* gas-phase dissociative ionization e⁻ + BH(OEt) → B(OEt) + H⁺ + 2 e⁻: CCSD(T)//ωB97X-D3(BJ) (remark: not checked against measurements) thermochemical onset at 0 K 15.90 eV
* gas-phase dissociative ionization e⁻ + SnMe3(SiH3) → SnMe2(SiH3) + CH3⁺ + 2 e⁻: CCSD(T)//ωB97X-D3(BJ) (remark: not checked against measurements) thermochemical onset at 0 K 12.73 eV
* bimolecular gas-phase exchange IrCl3 + Si2H6 → IrHCl2 + SiH3SiH2Cl: ωB97M-V//ωB97X-D3(BJ) (remark: not checked against measurements; strong spin-orbit coupling is left out) enthalpy of reaction at 298 K -115.5 kJ mol⁻¹, Gibbs free energy change for the reaction at 100 °C and 1 bar -120.9 kJ mol⁻¹, Gibbs free energy change for the reaction at 200 °C and 1 bar -122.4 kJ mol⁻¹, Gibbs free energy change for the reaction at 300 °C and 1 bar -123.9 kJ mol⁻¹, Gibbs free energy change for the reaction at 400 °C and 1 bar -125.4 kJ mol⁻¹
* gas-phase reaction Nb(NEtMe)5 → NbH(NEtMe)4 + MeN=CHMe: ωB97M-V//PBE0-D3(BJ) (remark: not checked against measurements) reaction enthalpy at 298 K 124.1 kJ mol⁻¹, Gibbs free energy of reaction at 298 K and 1 bar 61 kJ mol⁻¹, Gibbs free energy of reaction at 500 K and 1 bar 18 kJ mol⁻¹, Gibbs free energy of reaction at 700 K and 1 bar -23 kJ mol⁻¹